DFT results

formula; space group; system; functional; remark; maximum zone-center phonon frequency (no LO-TO splitting) [1/cm]
TiSiSe; P4/nmm; -; PET-OMAD-S (machine-learned potential); without LO-TO splitting; 404
Pt2SiGe2; R3m; -; PET-OMAD-S (machine-learned potential); without LO-TO splitting; 383
MgZnSSe; Pm; -1.6% biaxial strain in the (001) plane; GGA-PBEsol; without LO-TO splitting; 366
Zr4HfC4; I4/m; -; PET-OMAD-S (machine-learned potential); without LO-TO splitting; 621
MgCoNi3O8; R-3m; -; CHGNet 0.3.0 (machine-learned potential); without LO-TO splitting; 593
Nb2Co3Mo; R-3m; -; GGA-PBEsol; without LO-TO splitting; 344
NaSc2AsO6; R3; -; SevenNet-0 (machine-learned potential); without LO-TO splitting; 680
Cd4HfSiO8; P2/m; -; SevenNet-l3i5+D3(BJ) (machine-learned potential); without LO-TO splitting; 764
CuAl; Pm-3m; -; EAM (force field); without LO-TO splitting; 240
ordered AlSe0.5S0.5; P2_1/m; -; PET-OMAD-S+D3(BJ) (machine-learned potential); without LO-TO splitting; 475
Pb3SiO; Pm-3m; -; MACE-MPA-0 (machine-learned potential); without LO-TO splitting; 113
KMgAsO4; I-4; -; r²SCAN; without LO-TO splitting; 899